First-principles data

Crystal	Space group	Functional	Remark	Density of states N(E) averaged over approximately E_F ± 0.4 eV [states/eV per atom]	VRH shear modulus G [GPa]	Young's modulus (Voigt–Reuss–Hill average) [GPa]	Elastic stiffness c11 [GPa]	Elastic stiffness c12 [GPa]	Elastic stiffness c13 [GPa]
Ba6Mg6In4GaGe	P-62m, no. 189	r²SCAN	doubtful: it relaxed to a cell whose proportions differ from the given one's by over 8%	0.643	13.07	33.91	35.96	20.70	24.01